First-principles data

PET-MAD-S 1.6 (machine-learned potential) predicts that tetragonal Hf-Zr-Rh-Cu compound HfZr₅Rh₄Cu₂ (space group I4mm, #107) has an incompressibility of 130 GPa.

rigid-ion Morse (force field) gives rock salt CaO (space group Fm3̄m, #225) (ε_biax = +0.8% in the (111) plane) an energy relative to the unstrained structure of 0.969 meV/atom and a mean in-plane stress σ_∥ (positive = tensile) of 1.413 GPa.